DFT-PBEsol run on B1 Ca1 Co2 P1 (space group I4mm) finished: elastic modulus C33 = 86.76 GPa, elastic modulus C44 = 82.29 GPa, isotropically averaged Drude plasma energy = 3.627 eV, intraband plasma frequency ω_p (E ∥ ab) = 3.272 eV, ω_p ∥ c = 4.249 eV, mean ρ_0 × λ over crystal directions = 16.65 10⁻¹⁶ Ω m²
DFT-HSE06 run on Ga2AlAsSb2 (space group Imm2), on the lattice of Ga2AlPSb2 finished: min. optical phonon freq. at Γ (imag. as negative) = 60.06 cm-1
rVV10 run on Co1 I1 Te1 (space group Pmmn), +1.6% uniaxial strain along [100] finished: volume = 27.2 Å³/atom
DFT-PBEsol run on O6 Sb1 Sc1 Sr2 (space group I4/m), +0.8% biaxial strain in the (110) plane (remark: without LO-TO splitting) finished: highest optical phonon frequency at Γ = 754 cm-1